First-principles data

Q: What does r2SCAN meta-GGA give for an interstitial molybdenum atom (Moᵢ) in Zn₄SeS₃ (P4̄3m, #215) (an ordered alloy) (remark: the spin is unsure; a lower state may be missing)?
A: The m_loc(Mo), q = +2, PAW-sphere projection is 1.57 Bohr magnetons, the m_loc(Mo), q = +1, PAW-sphere projection is 0.78 Bohr magnetons and the m_loc(Mo), q = -1, PAW-sphere projection is 2.24 Bohr magnetons.